Computed values

yttrium nickel cobalt oxide YNi3Co4O12 (Im-3) | r2SCAN+U | electron density-of-states effective mass: 5.2 m0 | conduction-band effective DOS at 300 K: 2.9e+20 per cm³ | energy of the next same-spin conduction band above the lowest conduction band: 0.01 eV | absolute energy difference between the majority- and minority-spin conduction band edges: 0.02 eV | effective hole mass: 3.8 m0 | DOS effective mass m*_DOS (holes): 7.1 m0
intermetallic RhGa6 (C2/c) | r2SCAN | abs. cross section per particle volume (small sphere in water, 400–700 nm): 9.0 μm²/μm³ | abs. cross section per particle volume (small sphere in water, 700–1350 nm): 2.9 μm²/μm³
thallium lead neptunium oxide Tl2Pb2NpO6 (C2/m), recoil-free γ-ray resonance absorption by neptunium-237 | r2SCAN | Np IS vs. NpAl2: -61 mm/s
vanadium chromium germanide V6CrGe (Pm-3) | r2SCAN | average volume per atom: 13 Å³ per atom
Tl4Se2S (Cmcm) | r2SCAN+rVV10 | ε_2^inter(0.5 eV): 11 | ε_2^inter(0.75 eV): 14 | ε_2^inter(1 eV): 9.6 | ε_2^inter(1.25 eV): 7.8 | ε_2^inter(1.5 eV): 7.0 | ε_2^inter(2 eV): 7.7
In3GeO6 (Cmc21) | r2SCAN | R(450 nm): 5 % | R(550 nm): 1 % | R(633 nm): 4 % | R(650 nm): 7 %
niobium vanadium oxide NbVO4 (C2/c) | HSE06 | theoretical energy gap: 2.2 eV
Ag2AtF·H2O (P21) | r2SCAN+rVV10 | average volume of silver atoms by Bader partitioning: 20.2 Å^3 | average volume of oxygen atoms by Bader partitioning: 15.9 Å^3 | average volume of hydrogen atoms by Bader partitioning: 1.4 Å^3 | average volume of astatine atoms by Bader partitioning: 38.8 Å^3 | average volume of fluorine atoms by Bader partitioning: 14.7 Å^3